First-principles data

| crystal | system | theory | remark | layer 1 contribution to the CBM (layers counted from the bottom) [%] | layer 2 contribution to the CBM (layers counted from the bottom) [%] | layer 3 contribution to the CBM (layers counted from the bottom) [%] | layer 4 contribution to the CBM (layers counted from the bottom) [%] |
|---|---|---|---|---|---|---|---|
| 4-layer GaS with AbbA BccB CbbC BccB stacking | atomic planes listed from the bottom, A/B/C for anions and a/b/c for cations | r2SCAN+rVV10 | not checked against measurements | 8 | 36 | 42 | 14 |